{"compound": "Sn2GeSeTe2", "space_group": "P3m1", "system": "(11-20)-oriented surface, 8.5 Å film", "method": "optB86b-vdW", "valence band maximum below the vacuum level [eV]": 4.88}
{"compound": "BaSrCuO3", "space_group": "Pmmn", "method": "SevenNet-l3i5 (machine-learned potential)", "enthalpy of formation [eV/atom]": -2.01}